- Zr2Nb2C3(31-1) surface in C2/m, no. 12: r²SCAN surface energy 2.03 J m-2
- AgMn2InTe4(001) surface in I-42m, no. 121: r2SCAN+rVV10 surface energy 0.53 J m-2
- K7Ti8Te16(10-14) surface in R-3m, no. 166: r2SCAN+rVV10 surface energy 0.34 J m-2
- Li2CdGe(100) surface in Fm-3m, no. 225: r2SCAN+D4 surface energy 0.83 J m-2
- MnPdPt(012) surface in Pnma, no. 62: r²SCAN surface energy 1.87 J m-2
- Co4Pd in C2/c, (311) surface: r2SCAN+rVV10 surface energy 2.43 J m-2
- Nb2V4O9(112) surface in Cc, no. 9: r²SCAN surface energy 1.44 J m-2
- B2 TiCo in Pm-3m, (211) surface: r²SCAN surface energy 2.64 J m-2
- Cs2LaF5(111) surface in Cmcm, no. 63, differently terminated: r²SCAN surface energy 0.26 J m-2
- Zn2Ge5(NH2)4S10(101) surface in I-4, no. 82: r²SCAN (remark: may be polar) surface energy 0.21 J m-2
- ScAl(BO3)2(10-14) surface in R-3, no. 148: r²SCAN surface energy 0.98 J m-2
- wurtzite MgTe(11-20) surface: r2SCAN+rVV10 surface energy 0.44 J m-2